Simulation summary

Calculations on MoO₂Cl₂/Si(111):F, with each top-layer Si bonded to a single F (molecular adsorbate, areal density 0.87 nm⁻²) with r2SCAN+rVV10 (remark: an idealized termination) yield a d_min(Mo_ads···F_surf), nonbonded of 2.94 Å, a largest change in molybdenum-oxygen bond length on adsorption of 0.031 Å and a largest change in molybdenum-chlorine bond length on adsorption of -0.015 Å.